Simulation summary

DFT-PBE gives rhombohedral ordered ZnZr₀.₅Ti₀.₅O₃ (space group R3) (lattice fixed to that of Ni₂ZrTiO₆) a calculated lowest direct band-gap energy E_dir of 3.293 eV.

DFT-PBE predicts that tetragonal ordered AlP₀.₅As₀.₅ (space group P4̄m2) has a mean atomic volume of 22.2 Å³ per atom.

DFT-PBE gives hexagonal Au₂AgSn (space group P6̄m2) (-1% isotropic strain within the (0001) plane) a DOS within ~0.2 eV of EF of 0.449 states/eV per atom.

revPBE gives InAu7O4 (space group C2/m) a conduction-band effective mass of 0.73 m₀.